Simulation summary

Compound & Space group & System & Functional & Remark & Result \\
\hline
tetragonal diplatinum silicide (Pt$_{2}$Si) & I4/mmm, #139 & freestanding (112) thin film (t = 1.83 nm), 9 atomic layers & r2SCAN & - & density of states at the Fermi level 0.264 states/(eV atom) \\
Nb substituting for one Ru atom at a depth of 2.1 Å in Ru(0001) & - & - & rev-vdW-DF2 & this method missed its lab check on pure metals & formation energy of substitutional Nb on the Ru site (referenced to the elemental solids) -0.96 eV; impurity segregation energy, E(this site) − E(same site type 4.2 Å deep) -0.47 eV \\
β-gallium oxide & C2/m, #12 & pair made of substitutional F on the O site and substitutional Ge on the Ga site, charge 0, on the O site with 3 Ga at 1.84 to 1.94 Å and the Ga site with 4 O at 1.84 to 1.87 Å, atom: Ga with 1 F at 1.84 Å and 5 O at 1.87 to 2.21 Å, 1.8 Å from the defect & r2SCAN & - & net Bader charge on Ga in the ground state 2.00 e; shift in the QTAIM atomic charge of Ga from its value in the defect-free crystal 0.00 e \\
cubic La2O3 & Ia-3 & C on La's site, on the 24d site with 6 O neighbours at a mean 2.45 Å & r²SCAN with HSE06 band edges & a lower state may be missing; this method missed its lab check & highest stable defect charge state 1 e; minimum stable charge q$_{min}$ -1 e \\
the reaction Ir(C2H4)2(acac)(g) → Ir(s) + C2H4(g) + 5/2 C2H2(g) + 2 CO(g) + 3 H2(g) & - & acac: acetylacetonate & ωB97M(2) with measured sublimation enthalpies & the same calculation in ωB97M-V missed its lab check & reaction enthalpy at 298 K 7.51 eV \\
BCl3 adsorbed on hydroxylated α-Al2O3(1-102), with 4.1 terminal OH and 4.1 bridging OH per nm² & - & coverage 0.82 per nm², intact & r²SCAN+rVV10 & - & shortest bond from adsorbate Cl to surface Al 2.46 Å; shortest bond from adsorbate B to surface O 1.46 Å; shortest H···Cl hydrogen-bond distance (surface O-H donor) 2.28 Å; largest change in B–Cl bond distance upon adsorption 0.192 Å \\
interstitial Cl near the interface of amorphous Al2O3 on amorphous InGaZnO4 & - & 0.9 Å into the amorphous InGaZnO4 from interface 1, bonded to 1 Ga + 1 Zn at charge +1, bonded to 1 Ga + 1 Zn at charge -1 & TASK & one site in one model; one charge is only metastable; the glass itself may hold the carrier; includes a wider rearrangement of the stack; the defect moves or rebonds away from this site; not converged with the cell's size; the same calculation in HSE06 missed its lab check & Fermi level above the amorphous InGaZnO$_{4}$ VBM at which charge states 0 and -1 have equal formation energy -0.31 eV \\
a-InGaZnO$_{4}$ (low density, 5.24 g/cc) & - & Zn atom (neighbours O at 1.99, 2.00 and 2.03 Å; H at 1.73 Å; nearest metal Zn at 2.73 Å; 1.73 Å from the defect) at an O vacancy with one H 2.3 Å away (charge +1; as H on metal; the missing O was bonded to 1 In, 1 Ga and 1 Zn; the metals nearest to the vacant site are In at 2.1 Å, Zn at 2.4 Å, Ga at 3.3 Å, In at 3.5 Å and Zn at 3.7 Å) & HSE06 on r²SCAN geometries & such values missed their lab check; a learned potential made the glass; includes a lasting rearrangement of the glass & QCC C_Q for Zn-67 14.4 MHz; electric field gradient asymmetry parameter 0.89 \\
monoclinic hafnium oxide & P2$_{1}$/c, #14 & pair made of substitutional Sr on the Hf site and a Li interstitial, net spin 1 μB at charge +2 and 0 μB at charge +1 & HISS & such values missed their lab check & vertical emission energy for radiative electron capture at charge state +2 4.22 eV \\
V_Si near the interface of Si$_{0.5}$Ge$_{0.5}$ grown pseudomorphically on Si(001) & - & 7.5 Å into the Si from interface 1, at a site bonded to 4 Si & HISS & one site in one model; the same calculation in HSE06 missed its lab check & Fermi level position above the Si$_{0.5}$Ge$_{0.5}$ VBM where the stable charge state changes between 0 and -1 0.35 eV; Fermi level position above the Si$_{0.5}$Ge$_{0.5}$ VBM where the stable charge state changes between -1 and -2 0.67 eV \\
F segregated at the Σ5 (210)[001] symmetric tilt grain boundary in fcc Au & - & one solute atom per 0.76 nm² & RPBE & the same calculation in r2SCAN missed its lab check & solute segregation energy to the lowest-energy site from a substitutional site in bulk Au (negative if bound) -0.34 eV \\
amorphous In-Ga oxide (In:Ga = 1:5) & - & Ga atom (bonded to 4 O; 2.65 Å from the defect) at interstitial H (charge -1; as a hydroxyl; nearest metals Ga at 2.3 Å, Ga at 2.5 Å, Ga at 2.6 Å, Ga at 2.7 Å and Ga at 2.9 Å) & r2SCAN & such values missed their lab check; a learned potential made the glass; metals trap two of the electrons, and in HSE06 such forms are almost never as stable as charge +1; includes a lasting rearrangement of the glass & quadrupole interaction constant C_Q of the ⁷¹Ga nucleus 16.9 MHz; electric field gradient asymmetry parameter 0.61 \\
cubic silicon carbide (SiC) & F$\bar{4}$3m, #216 & Na interstitial at the C-core Lomer dislocation, Burgers vector 1/2⟨110⟩, line along ⟨110⟩, glide plane (001), core structure: 5/7 ring, one defect per 12.3 Å of line & r2SCAN & this method missed its lab check in Si; the crystal between the cell's cores is strongly sheared & segregation energy to the dislocation with E$_{F}$ at VBM + 0.34 eV, sign chosen so that positive means attraction 4.91 eV; segregation energy to the dislocation with E$_{F}$ at VBM + 1.66 eV, sign chosen so that positive means attraction 4.91 eV \\
bare Mo(110) & - & N atom (bonded to 2 H and C, and to Mo of the surface) of intact adsorbed tBuNH2, coverage 0.89 per nm² & r²SCAN+rVV10 & - & N–H bond length 1.02 Å; N–C bond length 1.50 Å; d(N–Mo_surf) 2.32 Å; vertical offset Δz from the highest non-H atom of the pre-adsorption surface 2.4 Å \\
breakdown of CCHCH$_{2}$CCCHCHC* into CCH$_{2}$CHC* and CCHCHC* on an Rh(211) surface carrying a preadsorbed O layer of 5.6 atoms per nm² & - & 1.07 nm² cell & r²SCAN+rVV10//rev-vdW-DF2 & the same calculation in rev-vdW-DF2 missed its lab check on clean surfaces' barriers; the layer rearranges into a higher form than its reference, and a lower one may exist; the barrier may be too high, as the path starts above the reactants' lowest state; the saddle has no imaginary mode on a rigid slab; the surface itself rearranges; the search may have missed a lower arrangement of the layer; the slab's lower magnetic state isn't used & reverse barrier height, E$_{b}$,rev, from products at infinite separation on the surface 1.70 eV \\
wurtzite ZnO & P63mc & Te on O's site, charge +1, spin 1/2, about C1 symmetry, nucleus: O with 4 Zn at 1.94 to 2.00 Å, 3.37 Å from the atom with the most spin & r²SCAN on HSE06 geometries & - & ¹⁷O C$_{Q}$ -0.90 MHz; Voronoi spin population of the atom 0.066 electrons \\
tetragonal hafnium silicate (HfSiO$_{4}$) & I4$_{1}$/amd, #141 & pair made of substitutional N on the O site and a Si-on-Hf antisite defect, charge 0, Cs symmetry, local vibrational mode: the 3rd highest of 3, mostly of atoms other than the defect's Si and N, in a phonon gap & RPBE at r²SCAN's lattice & its lab check passed, but had no case like this; may depend on the cell's size and k-points; may lie within the host's longitudinal optical band & vibrational frequency in the harmonic approximation 680 cm-1 \\
clean (111)A surface of InP with 2×2 reconstruction & - & reaction Zn(CH3)2(g) → ZnCH3* + CH3* (dissociative adsorption; ZnCH3 goes to the P atom and CH3 to the In atom) at two bonded surface atoms (bare In and bare P), 1.80 nm² cell & r²SCAN+rVV10 & - & difference in zero-point energy between the transition state and the adsorbed state 0.00 eV; ZPE contribution to the saddle-point energy relative to the separated reactants 0.02 eV; change in the pre-reaction adsorption energy on including ZPE 0.03 eV; zero-point energy correction to the reaction energy from the separated reactants to the product 0.04 eV \\
RuCl4 + SiHCl3 → Ru(SiCl3)Cl3 + HCl (silylation, gas phase) & - & - & ωB97M-V//ωB97X-D3(BJ) & not checked against measurements; a ground state's spin is unsure & molar reaction enthalpy Δ$_{r}$H at T = 298 K -48.6 kJ mol⁻¹; Gibbs free energy of the products relative to the reactants at 100 °C and 1 bar -39.2 kJ mol⁻¹; Gibbs free energy of the products relative to the reactants at 200 °C and 1 bar -36.2 kJ mol⁻¹; Gibbs free energy of the products relative to the reactants at 300 °C and 1 bar -33.3 kJ mol⁻¹; Gibbs free energy of the products relative to the reactants at 400 °C and 1 bar -30.4 kJ mol⁻¹ \\
rutile (titanium dioxide) & - & substitutional Os on the Ti site, charge +1, spin 3/2, about D2h symmetry, nucleus: Ti with 6 O at 1.89 to 2.01 Å, 3.02 Å from the atom with the most spin, mean of 2 alike & HSE06 & - & Voronoi spin population of the atom 0.006 electrons; s-projected spin magnetization within the atom's PAW sphere 0.003 electrons; PAW-sphere p spin population of the atom 0.002 electrons; d-orbital spin population in the atom's PAW sphere 0.002 electrons \\
TiC & Fm-3m & Cd on C's site, rich limits set by the pure elements or spontaneous vacancies, ignoring other compounds & PBEsol on r²SCAN geometries & not checked against measurements & defect formation energy of dissolved Cd, Ti-rich chemical potentials, bulk Cd reference 4.80 eV; defect formation energy of dissolved Cd, C-rich chemical potentials, bulk Cd reference 5.47 eV \\
Q³ α-cristobalite SiO$_{2}$(101) surface (4.9 SiOH nm⁻²) & - & band of the antisymmetric Si-O stretch of O bonded to two Si (one mode per cell) at the reacting site before the step O-SiMe3* + ZrCl4 → O-ZrCl3* + SiMe3Cl (earlier: SiMe3(NMe2) binds at O-H and loses NMe2 as HNMe2), 1.6 nm² cell & r²SCAN+rVV10 & - & mean internuclear distance r of the bonds taking part in the stretch 1.626 Å; axial component of the bond's Cartesian interatomic force constant 25.6 eV/Å² \\
amorphous ternary oxide containing indium and zinc in a mole ratio of 1 to 3 & - & Zn atom (bonded to 4 O; 3.88 Å from the defect) at an O vacancy holding one H (charge -1; as H on metal; the missing O was bonded to 1 In and 3 Zn; nearest metals Zn at 1.5 Å, Zn at 1.9 Å, In at 2.2 Å, Zn at 2.7 Å and Zn at 2.9 Å) & r2SCAN & not checked against measurements; a learned potential made the glass; it may ionize in a larger cell; metals trap two of the electrons, and in HSE06 such forms are almost never as stable as charge +1; without the cell's charged background, about 0.2 eV higher per unit of positive charge; with the core hole its sign may differ & initial-state Zn 1s core-level binding energy shift relative to the Zn average in the defect-free film -0.26 eV; initial-state contribution to the Zn 1s binding energy shift, referenced to the same atom with no defect present 0.04 eV \\
tetragonal ordered AlSb$_{0.5}$As$_{0.5}$ & P$\bar{4}$m2, #115 & substitutional O on the As site, an ordered alloy, with the pure elements as reservoirs & r²SCAN+rVV10 with HSE06 band edges & not checked against measurements & midgap formation energy -1.25 eV; favored charge state for the Fermi level at the gap center 1 e \\